Computed values

Calculations on TiNb5Ta2C6 (space group Amm2, orthorhombic) with r2SCAN+SOC (remark: doubtful: it includes the strain energy of another functional's geometry) yield an energy of mixing from Ti3TaC3 and Nb3TaC3 in the Cmcm structure of -7.670 meV/atom.